Relaxed structures from a DFT study of CO adsorbed on β-Si3N4(10-10) with 4.5 NH2 and 4.5 NH per nm²

They can include metastable forms and reference structures, such as a clean host or a free molecule. Learned potentials proposed many of the starting structures, and made any amorphous part.

A slab (CH30N54OSi36), relaxed in r2SCAN+rVV10 with the first 48 atoms held:
122
Lattice="11.5584 0 0 -1.5723 11.451 0 0 0 26" pbc="T T F"
H 10.957 0.417 5
H 8.768 2.325 5
H 6.58 4.234 5
H 4.391 6.143 5
H 2.203 8.051 5
H 0.014 9.96 5
H 4.838 0.961 6.159
H 2.649 2.869 6.159
H 0.461 4.778 6.159
H 9.831 6.686 6.159
H 7.642 8.595 6.159
H 5.454 10.504 6.159
Si 10.872 0.317 6.477
Si 8.683 2.225 6.477
Si 6.495 4.134 6.477
Si 4.306 6.042 6.477
Si 2.118 7.951 6.477
Si -0.071 9.859 6.477
N 5.232 0.477 6.955
N 9.247 0.663 6.975
N 3.044 2.386 6.955
N 7.058 2.571 6.975
N 0.855 4.294 6.955
N 4.87 4.48 6.975
N 10.225 6.203 6.955
N 2.681 6.388 6.975
N 8.037 8.111 6.955
N 0.493 8.297 6.975
N 5.848 10.02 6.955
N 9.863 10.205 6.975
N 0.355 1.511 7.179
N 9.725 3.42 7.179
N 7.536 5.328 7.179
N 5.348 7.237 7.179
N 3.159 9.145 7.179
N 0.971 11.054 7.179
Si 1.998 1.187 7.629
Si -0.191 3.095 7.629
Si 9.18 5.003 7.629
Si 6.991 6.912 7.629
Si 4.803 8.82 7.629
Si 2.614 10.729 7.629
Si 6.138 1.516 7.997
Si 3.95 3.425 7.997
Si 1.761 5.333 7.997
Si -0.427 7.242 7.997
Si 8.943 9.15 7.997
Si 6.754 11.059 7.997
N 7.253 0.603 8.942
N 5.061 2.507 8.945
N 2.873 4.416 8.945
N 0.685 6.325 8.945
N 10.055 8.233 8.945
N 7.866 10.142 8.944
N 2.122 1.264 9.358
N -0.064 3.175 9.358
N 9.307 5.084 9.359
N 7.119 6.993 9.358
N 4.93 8.9 9.359
N 2.742 10.812 9.359
Si 3.24 0.343 10.31
Si 1.051 2.25 10.309
Si 10.422 4.159 10.31
Si 8.233 6.068 10.309
Si 6.044 7.976 10.309
Si 3.855 9.887 10.309
Si 7.368 0.723 10.669
Si 5.18 2.631 10.672
Si 2.991 4.54 10.672
Si 0.803 6.45 10.671
Si 10.174 8.358 10.671
Si 7.986 10.266 10.67
N 9.001 0.389 11.146
N 6.813 2.297 11.147
N 4.624 4.205 11.15
N 2.436 6.114 11.147
N 0.248 8.024 11.146
N 9.618 9.932 11.146
N 4.142 1.417 11.297
N 1.948 3.328 11.308
N -0.237 5.236 11.308
N 9.134 7.144 11.309
N 6.947 9.05 11.311
N 4.772 10.948 11.311
N 0.157 1.209 11.371
N 9.528 3.117 11.369
N 7.338 5.025 11.367
N 5.15 6.934 11.367
N 2.961 8.842 11.366
N 0.774 10.753 11.371
Si 10.085 1.541 11.845
Si 7.899 3.451 11.845
Si 5.709 5.36 11.844
Si 3.521 7.269 11.844
Si 1.334 9.178 11.846
Si -0.856 11.085 11.847
H 5.24 10.427 12.044
H 2.316 2.881 12.137
H 0.148 4.777 12.124
H 9.521 6.683 12.122
H 7.349 8.579 12.112
H 4.428 1.039 12.191
N 10.033 1.279 13.554
N 7.844 3.199 13.556
N 5.661 5.104 13.555
N 3.473 7.012 13.554
N 1.284 8.917 13.555
N -0.905 10.824 13.556
H 9.121 1.494 13.944
H 6.943 3.48 13.936
H 4.747 5.333 13.937
H 2.565 7.254 13.94
H 0.374 9.157 13.939
H 9.745 11.063 13.942
H 10.731 1.796 14.075
H 8.569 3.689 14.067
H 6.355 5.637 14.068
H 4.18 7.525 14.067
H 1.989 9.432 14.07
H -0.197 11.333 14.072
C 5.831 0.549 14.19
O 5.135 11.442 14.628

A slab (CH30N54OSi36), relaxed in r2SCAN+rVV10 with the first 48 atoms held:
122
Lattice="11.5584 0 0 -1.5723 11.451 0 0 0 26" pbc="T T F"
H 10.957 0.417 5
H 8.768 2.325 5
H 6.58 4.234 5
H 4.391 6.143 5
H 2.203 8.051 5
H 0.014 9.96 5
H 4.838 0.961 6.159
H 2.649 2.869 6.159
H 0.461 4.778 6.159
H 9.831 6.686 6.159
H 7.642 8.595 6.159
H 5.454 10.504 6.159
Si 10.872 0.317 6.477
Si 8.683 2.225 6.477
Si 6.495 4.134 6.477
Si 4.306 6.042 6.477
Si 2.118 7.951 6.477
Si -0.071 9.859 6.477
N 5.232 0.477 6.955
N 9.247 0.663 6.975
N 3.044 2.386 6.955
N 7.058 2.571 6.975
N 0.855 4.294 6.955
N 4.87 4.48 6.975
N 10.225 6.203 6.955
N 2.681 6.388 6.975
N 8.037 8.111 6.955
N 0.493 8.297 6.975
N 5.848 10.02 6.955
N 9.863 10.205 6.975
N 0.355 1.511 7.179
N 9.725 3.42 7.179
N 7.536 5.328 7.179
N 5.348 7.237 7.179
N 3.159 9.145 7.179
N 0.971 11.054 7.179
Si 1.998 1.187 7.629
Si -0.191 3.095 7.629
Si 9.18 5.003 7.629
Si 6.991 6.912 7.629
Si 4.803 8.82 7.629
Si 2.614 10.729 7.629
Si 6.138 1.516 7.997
Si 3.95 3.425 7.997
Si 1.761 5.333 7.997
Si -0.427 7.242 7.997
Si 8.943 9.15 7.997
Si 6.754 11.059 7.997
N 7.25 0.599 8.945
N 5.064 2.511 8.942
N 2.873 4.415 8.945
N 0.685 6.324 8.946
N 10.055 8.234 8.945
N 7.866 10.142 8.945
N 2.126 1.27 9.359
N -0.067 3.172 9.358
N 9.306 5.083 9.359
N 7.118 6.992 9.359
N 4.931 8.901 9.359
N 2.742 10.809 9.359
Si 3.239 0.344 10.309
Si 1.051 2.251 10.31
Si 10.42 4.158 10.31
Si 8.233 6.068 10.31
Si 6.045 7.976 10.31
Si 3.856 9.884 10.308
Si 7.37 0.724 10.67
Si 5.179 2.632 10.669
Si 2.991 4.539 10.672
Si 0.803 6.448 10.673
Si 10.173 8.358 10.672
Si 7.985 10.266 10.671
N 9.002 0.39 11.146
N 6.812 2.297 11.145
N 4.625 4.205 11.146
N 0.247 8.023 11.148
N 9.618 9.933 11.147
N 2.436 6.114 11.15
N 4.156 1.405 11.311
N 1.954 3.325 11.297
N -0.24 5.236 11.308
N 9.133 7.144 11.308
N 6.945 9.052 11.309
N 4.758 10.959 11.311
N 0.157 1.211 11.371
N 9.527 3.118 11.372
N 7.339 5.025 11.37
N 5.15 6.933 11.368
N 2.962 8.842 11.367
N 0.772 10.75 11.365
Si 10.086 1.543 11.847
Si 7.896 3.449 11.845
Si 5.709 5.359 11.846
Si 3.521 7.268 11.845
Si 1.332 9.177 11.844
Si -0.855 11.086 11.846
H 4.628 0.881 12.04
H 0.129 4.788 12.137
H 9.518 6.685 12.124
H 7.332 8.591 12.123
H 5.158 10.489 12.113
H 2.242 2.944 12.189
N 10.037 1.282 13.556
N 7.841 3.185 13.553
N 5.652 5.103 13.556
N 3.473 7.014 13.556
N 1.286 8.922 13.554
N -0.903 10.828 13.555
H 9.129 1.522 13.943
H 6.928 3.401 13.94
H 4.75 5.38 13.935
H 2.561 7.247 13.939
H 0.378 9.166 13.94
H 9.746 11.068 13.941
H 10.745 1.792 14.072
H 8.537 3.703 14.078
H 6.374 5.594 14.07
H 4.17 7.542 14.068
H 1.993 9.436 14.067
H -0.198 11.345 14.068
C 3.605 2.413 14.191
O 4.485 1.864 14.634

A slab (CH30N54OSi36), relaxed in r2SCAN+rVV10 with the first 48 atoms held:
122
Lattice="11.5584 0 0 -1.5723 11.451 0 0 0 26" pbc="T T F"
H 10.957 0.417 5
H 8.768 2.325 5
H 6.58 4.234 5
H 4.391 6.143 5
H 2.203 8.051 5
H 0.014 9.96 5
H 4.838 0.961 6.159
H 2.649 2.869 6.159
H 0.461 4.778 6.159
H 9.831 6.686 6.159
H 7.642 8.595 6.159
H 5.454 10.504 6.159
Si 10.872 0.317 6.477
Si 8.683 2.225 6.477
Si 6.495 4.134 6.477
Si 4.306 6.042 6.477
Si 2.118 7.951 6.477
Si -0.071 9.859 6.477
N 5.232 0.477 6.955
N 9.247 0.663 6.975
N 3.044 2.386 6.955
N 7.058 2.571 6.975
N 0.855 4.294 6.955
N 4.87 4.48 6.975
N 10.225 6.203 6.955
N 2.681 6.388 6.975
N 8.037 8.111 6.955
N 0.493 8.297 6.975
N 5.848 10.02 6.955
N 9.863 10.205 6.975
N 0.355 1.511 7.179
N 9.725 3.42 7.179
N 7.536 5.328 7.179
N 5.348 7.237 7.179
N 3.159 9.145 7.179
N 0.971 11.054 7.179
Si 1.998 1.187 7.629
Si -0.191 3.095 7.629
Si 9.18 5.003 7.629
Si 6.991 6.912 7.629
Si 4.803 8.82 7.629
Si 2.614 10.729 7.629
Si 6.138 1.516 7.997
Si 3.95 3.425 7.997
Si 1.761 5.333 7.997
Si -0.427 7.242 7.997
Si 8.943 9.15 7.997
Si 6.754 11.059 7.997
N 7.253 0.603 8.942
N 5.061 2.507 8.945
N 2.873 4.416 8.945
N 0.685 6.325 8.945
N 10.055 8.233 8.945
N 7.866 10.142 8.944
N 2.122 1.264 9.358
N -0.064 3.175 9.359
N 9.307 5.083 9.359
N 7.119 6.993 9.359
N 4.93 8.901 9.359
N 2.742 10.812 9.359
Si 3.239 0.343 10.31
Si 1.051 2.25 10.31
Si 10.421 4.159 10.31
Si 8.233 6.068 10.31
Si 6.045 7.976 10.309
Si 3.855 9.887 10.309
Si 7.368 0.723 10.669
Si 5.18 2.631 10.672
Si 2.991 4.54 10.672
Si 0.803 6.45 10.671
Si 10.174 8.358 10.671
Si 7.986 10.266 10.67
N 9.001 0.389 11.144
N 6.813 2.297 11.146
N 4.625 4.206 11.15
N 2.436 6.115 11.147
N 0.248 8.025 11.147
N 9.618 9.932 11.145
N 4.142 1.417 11.297
N 1.948 3.328 11.308
N -0.237 5.236 11.308
N 9.134 7.144 11.309
N 6.947 9.051 11.31
N 4.772 10.948 11.312
N 0.157 1.21 11.372
N 9.528 3.117 11.371
N 7.339 5.026 11.368
N 5.151 6.934 11.367
N 2.961 8.842 11.366
N 0.774 10.754 11.371
Si 10.085 1.541 11.845
Si 7.898 3.451 11.846
Si 5.709 5.36 11.845
Si 3.521 7.269 11.844
Si 1.334 9.178 11.846
Si -0.856 11.085 11.847
H 5.242 10.426 12.043
H 2.316 2.881 12.137
H 0.147 4.777 12.125
H 9.521 6.683 12.123
H 7.346 8.581 12.114
H 4.429 1.037 12.19
N 10.03 1.277 13.553
N 7.841 3.195 13.556
N 5.662 5.106 13.556
N 3.473 7.013 13.554
N 1.285 8.919 13.555
N -0.906 10.824 13.556
H 9.116 1.495 13.941
H 6.939 3.473 13.935
H 4.75 5.339 13.939
H 2.564 7.255 13.94
H 0.376 9.159 13.941
H 9.744 11.063 13.942
H 10.726 1.794 14.078
H 8.563 3.686 14.07
H 6.359 5.635 14.068
H 4.179 7.527 14.068
H 1.99 9.434 14.069
H -0.199 11.335 14.072
C 5.786 0.521 14.198
O 5.087 11.42 14.648
